crystal	symmetry	system	functional	remark	smallest-magnitude principal value of the ²⁹Si hyperfine tensor [MHz]	²⁹Si hyperfine parameter A2 (principal values ordered by magnitude) [MHz]	largest-magnitude principal value of the ²⁹Si hyperfine tensor [MHz]
4H-CSi	P63mc	pair made of Si on the C site and O on the C site, 4H polytype, charge +1, spin 1/2, on the hexagonal site of C and the quasi-cubic site of C, about Cs symmetry, nucleus: Si with 4 C at 1.88 to 1.89 Å, 2.94 Å from the atom with the most spin	HSE06	this charge is never the stable one; the isotropic part lacks core polarization	-25.1	-26.2	-32.5
diamond cubic Si	Fd-3m	pair made of a substitutional Te atom and a substitutional Se atom, charge +1, spin 1/2, about C3v symmetry, nucleus: Si with 3 Si at 2.33 to 2.35 Å and 1 Te at 2.57 Å, 4.83 Å from the atom with the most spin, mean of 3 alike	HSE06	probably depends on the cell's size; sensitive to the k-mesh; the isotropic part lacks core polarization	-1.00	-1.01	-4.78